Computed values

HSE06 on r2SCAN geometries gives an O atom (bonded to 3 In and 1 Ga; to 2 In and 1 Ga without the defect; 2.67 Å from the defect) at interstitial H (charge -1; as H on metal; nearest metals Ga at 1.5 Å, In at 2.3 Å, In at 2.5 Å, In at 3.3 Å and Ga at 3.4 Å) in amorphous indium-gallium oxide (3:1 In:Ga) (remark: such values missed their lab check; a learned potential made the glass; usually not the lowest form at this charge; includes a lasting rearrangement of the glass) a quadrupole coupling C_Q of ¹⁷O of -3.81 MHz.
ωB97M-V//ωB97X-D3(BJ) gives the gas-phase ligand-exchange reaction SiH₂Cl₂ + Al(CH₃)₃ → SiH₂ClCH₃ + Al(CH₃)₂Cl (remark: not checked against measurements) a reaction enthalpy at 298 K of -86.5 kJ/mol, a Gibbs energy of reaction at 100 °C and 1 bar of -89.4 kJ/mol, a Gibbs energy of reaction at 200 °C and 1 bar of -90.4 kJ/mol, a Gibbs energy of reaction at 300 °C and 1 bar of -91.5 kJ/mol and a Gibbs energy of reaction at 400 °C and 1 bar of -92.6 kJ/mol.
r2SCAN+rVV10 gives wurtzite AlN with 16.7% Lu on the cation sublattice ((0001) film, +1% epitaxial strain, one Al₄₀Lu₈N₄₈ SQS supercell, single-domain state) a clamped-ion piezoelectric constant e33 of -0.41 C/m², an internal-strain part of the piezoelectric constant e33 of 2.51 C/m² and a clamped-ion elastic constant C33 of 401 GPa.
PBEsol ΔSCF on r2SCAN+rVV10 geometries gives a Cl atom (in Cl3Hf; bonded to Hf, and to Si of the surface; one of 2 alike) of reacted HfCl4 (split into Cl3Hf (on Co and Si) and Cl (on Co and Si)) on CoSi₂(111) (bare, Si-Co-Si termination) (θ = 0.91 nm⁻²) (remark: not checked against measurements; other products may be lower) a core-level Cl 2p3/2 binding-energy shift (relative to Cl bonded to Hf in gaseous HfCl4, after adding the adsorbate-free surface's work function) of -2.09 eV.
r2SCAN gives P on O's site in InGaZnO4 (P2/m) (with its cations ordered, on the O site with 2 Ga + 2 Zn neighbours at a mean 2.03 Å, net spin 1 μB at charge +2 and 0 μB at charge +1) (remark: one charge is never the lowest (negative U); this method missed its lab check) a transition level above valence band (+2/+1) of 0.43 eV and a transition level below conduction band (+2/+1) of 1.36 eV.
scalar-relativistic r2SCAN predicts that an isolated neutral Zn–As atom pair (spin treatment: unrestricted, state: lowest found) has a net number of unpaired spins (2 Å apart) of 1, a net number of unpaired spins (2.2 Å apart) of 3 and a net number of unpaired spins (2.4 Å apart) of 3.
ωB97M-V//ωB97X-D3(BJ) predicts that the gas-phase dissociation C2H⁺ → CH⁺ + C (parent molecule: ethynyl radical) (remark: not checked against measurements) has a dissociation energy at 0 K of 6.69 eV.
r2SCAN + spin-orbit coupling predicts that cubic Cu₃AsS₄ (No. 215) (r²SCAN geometry) has a product ρλ of resistivity and mean free path (constant mean free path) of 41.5 ×10⁻¹⁶ Ω m².
rev-vdW-DF2//r2SCAN+rVV10 gives CO/a-Si₃N₄ (4.3 NH₂ nm⁻², 4.3 NH nm⁻²) (coverage 0.86 per nm², reacted: its C on 1 N and 1 Si, inserted into a surface bond, and in the surface 1 Si-N bond opened) (remark: not checked against measurements; one small patch, and a learned potential made the glass; the surface is metastable, as it has a lower form; other products may be lower) a reactive adsorption energy from the gas (negative if exothermic) of -0.91 eV.
r2SCAN+rVV10 gives Ni_5 cluster adsorbed on a freestanding MoS₂ monolayer with a top-side S vacancy concentration of 1/16 (most stable flat-lying geometry) a shortest Ni-Ni distance within the cluster of 2.34 Å, a shortest distance to a surface S atom of 2.07 Å, a net Bader charge on the cluster of 0.96 e, a net Hirshfeld spin moment on the cluster of 0.0 μB and an adhesion energy against the free cluster frozen in this shape (positive if bound) of 11.04 eV.
ωB97M-V//ωB97X-D3(BJ) predicts that the gas-phase dissociative electron attachment e⁻ + YH(vinyl)2 → YH(vinyl) + C2H3⁻ (remark: not checked against measurements) has a thermochemical threshold energy at 0 K of 2.93 eV.
scalar-relativistic CCSD(T) predicts that an isolated neutral Ti–Ge atom pair (head-on approach along the lowest potential curve found, at the stated c.m. energy) (remark: not checked against measurements) has a distance of closest approach (at 1 eV) of 1.832 Å, a distance of closest approach (at 3 eV) of 1.718 Å, a distance of closest approach (at 10 eV) of 1.517 Å, a distance of closest approach (at 100 eV) of 1.006 Å, a distance of closest approach (at 300 eV) of 0.758 Å and a distance of closest approach (at 1000 eV) of 0.530 Å.
r2SCAN+rVV10 predicts that B substituting for Si at the coincidence interface of Si-terminated CoSi2(111) with two sheets of graphene (1.10 nm² per solute atom, 3:7 coincidence of surface unit cells, 10.9° in-plane rotation, strain in graphene of 0.1% and 0.1%) (remark: not checked against measurements; an idealized interface, with no sites tried inside the graphene) has a segregation energy from a substitutional site in bulk CoSi2 (negative if bound) (most stable site) of -0.65 eV.
transition-state theory on HSE06-D3(BJ)//r2SCAN+rVV10 predicts that the reaction O-[C6H15Si]* + HfCl4 → O-HfCl3* + [C6H15Si]Cl at a full inhibitor layer of butyl(dimethylamino)dimethylsilane (bound by SiMe2(nBu)(NMe2) + H* → SiC6H15* + C2H7N; 2.1 per nm²) on amorphous SiO₂ with 4.1×10¹⁴ OH/cm² (10 Pa gas pressure, 1.45 nm² cell) (remark: not checked against measurements; one patch of a glass that a learned potential made; the slab has a lower form; with estimated vibrations) has a log10 of the rate constant of the reaction from the adsorbed state in s⁻¹ (250 °C) of -8.0.
PBE0-D3(BJ)/SMD//B3LYP-D4 predicts that the aqueous oxidation of the Si-Si bond of Si(SiH3)(SnH3)(OH)-SiH3 (a cluster model of SiGeSn) by HO2⁻ (3 further explicit waters, etchant at 1 mol/L, multistep oxidation) (remark: this method missed its lab check; the change with temperature is unreliable; a lower path may exist) has a log10 of the Eyring rate per bond in s⁻¹ (80 °C, 1 mol/L of etchant) of 5.4.
B2GP-PLYP-D3(BJ)//ωB97X-D3(BJ) predicts that the gas-phase dissociative ionization e⁻ + SnMe3(dmae) → SnMe2(dmae)⁺ + CH3 + 2 e⁻ (dmae: 2-dimethylaminoethoxo) (remark: not checked against measurements) has a thermochemical threshold energy at 0 K of 7.60 eV.
B3LYP-D4/C-PCM gives the first transition state in the aqueous cleavage of the Si-C bond of Si(OH)3-CH3 (a cluster model of a low-k organosilicate) by F⁻ (3 further explicit waters, etchant at 1 mol/L, associative path; at this point: Si-F forms) a Si-C distance (bond to the leaving group) of 1.861 Å, a magnitude of the imaginary frequency of 153 cm-1, a Si-F distance (forming bond) of 2.182 Å and an angle between the forming bond and the bond to the leaving group of 84 degrees.
LC-ωPBE-D3(BJ)/SMD//B3LYP-D4 gives the aqueous cleavage of the Si-Si bond of Si(SiH3)2(OH)-SiH3 (a cluster model of silicon) by HF (4 further explicit waters, etchant at 1 mol/L, an alternative to the lowest path found, associative path) (remark: this method missed its lab check) a Gibbs energy barrier at 25 °C (largest rise from the reactants or any minimum reached first) of 110.0 kJ/mol.
r2SCAN predicts that an In atom (neighbours O at 2.08, 2.10, 2.11, 2.23, 2.24 and 2.33 Å; nearest metal Ga at 2.96 Å; 3.99 Å from the defect) at an O vacancy holding one H (charge 0; as H on metal; the missing O was bonded to 3 Ga; nearest metals Ga at 1.6 Å, Ga at 1.9 Å, Ga at 2.3 Å, Ga at 3.4 Å and Ga at 3.6 Å) in amorphous indium-gallium oxide (1:5 In:Ga) (remark: a learned potential made the glass; this form is never the stable one in HSE06) has a net s spin on the atom (in its PAW sphere) of 0.001 electrons, a net p spin on the atom (in its PAW sphere) of -0.001 electrons and a net d spin on the atom (in its PAW sphere) of 0.000 electrons.
r2SCAN-D4//ωB97X-D3(BJ) gives the gas-phase protolysis WH2Cp2 + HCl → WHCp2Cl + H2 (remark: the same calculation in ωB97M-V missed its lab check on activation energies) an activation enthalpy at 298 K (from separated reactants, singlet path) of 105.1 kJ/mol.
r2SCAN gives orthorhombic ScNiSn (No. 62) (r²SCAN meta-GGA geometry, axes labelled c, a, b from longest to shortest) a ballistic conductance per area (across the (001) plane) of 0.318 ×10¹⁵ S/m², a ballistic conductance per area (across the (100) plane) of 0.422 ×10¹⁵ S/m², a ballistic conductance per area (across the (010) plane) of 0.509 ×10¹⁵ S/m², a ballistic conductance per area (across the (110) plane) of 0.481 ×10¹⁵ S/m², a ballistic conductance per area (across the (101) plane) of 0.390 ×10¹⁵ S/m² and a ballistic conductance per area (across the (011) plane) of 0.472 ×10¹⁵ S/m².
HISS gives V_Si near the interface of Si₀.₅Ge₀.₅ grown pseudomorphically on Si(001) (Si side of interface 1, 3.4 Å in, site bound to 4 Si) (remark: one site in one model; shallow levels aren't counted; the defect moves or rebonds away from this site) a stable charge with the Fermi level at the VBM of Si0.5Ge0.5 of 0.00 e and a stable charge with the Fermi level at the CBM of Si0.5Ge0.5 of -2 e.
r2SCAN on HSE06 geometries gives Fe substituting for Zr in monoclinic zirconia (No. 14) (charge 0, spin 2, about C1 symmetry, nucleus: Zr with 7 O at 2.04 to 2.27 Å, 3.15 Å from the atom with the most spin) (remark: hardly checked against measurements for such a metal; the ground state is unsure; the isotropic part is numerically unsure by about 3 MHz; the isotropic part lacks core polarization; in a test radical the isotropic part was over 25% off the all-electron value) an isotropic ⁹¹Zr hyperfine coupling a of -3.40 MHz.
B2GP-PLYP-D3(BJ)//ωB97X-D3(BJ) gives gaseous NHF (name: fluorohydridonitrogen) (remark: not checked against measurements) a vertical ionization energy of 12.18 eV, a vertical electron affinity of 0.41 eV, an adiabatic electron affinity (the anion is in loosely held pieces) of 1.34 eV and an anion vertical detachment energy (the anion is in loosely held pieces) of 4.22 eV.
HSE06 gives AuCu3-type LaTl₃ (r²SCAN geometry) a ballistic conductance per area (across the (001) plane) of 0.556 ×10¹⁵ S/m², a ballistic conductance per area (across the (110) plane) of 0.561 ×10¹⁵ S/m² and a ballistic conductance per area (across the (111) plane) of 0.552 ×10¹⁵ S/m².
PW6B95-D3(BJ)//ωB97X-D3(BJ) gives the reactant complex of the gas-phase oxidative addition Ir(C2H4)Cp + CH3OH → IrH(C2H4)(CH3O)Cp (spin singlet) (remark: not checked against measurements) an enthalpy at 298 K relative to the separated reactants of -64.6 kJ/mol.
r2SCAN+rVV10 gives Mo(CO)6 adsorbed on SiC (4H polytype, (0001) surface, one H bound to each top Si) (A = 0.98 nm² per cell) (remark: on the hexagonally stacked one of this polytype's two terraces) a shortest distance from the molecule's O to the surface's H of 2.80 Å and a net Bader charge of the adsorbed molecule of -0.03 e.
rev-vdW-DF2 gives the band of the symmetric N-H stretch of hydrogen-bonded NH2 bonded to Al (one mode per cell) at the reacting site after the step N-H* + Hf(NMe2)4 → N-Hf(NMe2)3* + HNMe2 on (101̄0) surface of AlN with one NH₂ group bonded to each outermost aluminum and one hydrogen atom to each outermost nitrogen (in-plane cell area of 0.9 nm²) (remark: the product may have lower forms) a mean length of the stretching bonds of 1.027 Å.
ωB97X-D3(BJ) gives the gas-phase protolysis SiF4 + CH3OH → SiF3OCH3 + HF a reaction entropy at 298 K and 1 bar of 2.7 J/(mol K) and a zero-point contribution to the reaction enthalpy of -5.6 kJ/mol.
r2SCAN+rVV10 predicts that anatase (TiO₂)_8 containing 6 substitutional Hf at Ti positions (1 SQS cell, stress = 0) (remark: this method missed its lab check; these methods wrongly put other TiO2 phases below rutile) has an energy relative to the rutile phase of 18.8 meV per formula unit.
r2SCAN gives a freestanding 0.76-nm-thick (100)-oriented thin film of cubic rhodium (No. 225) (4 atomic layers thick, top surface covered by an ordered nitrogen overlayer at 6.9 atoms nm⁻²) a density of states at the Fermi level (per atom of the conductor) of 1.39 states/(eV atom).
r2SCAN with semicore states predicts that an O atom (bonded to 2 In and 2 Zn at 1.94 to 2.25 Å) in amorphous indium-zinc oxide (1:1 In:Zn) (undefected host, quenched structure no. 2) (remark: such values missed their lab check; a learned potential made the glass) has a quadrupole coupling C_Q of ¹⁷O of 1.21 MHz.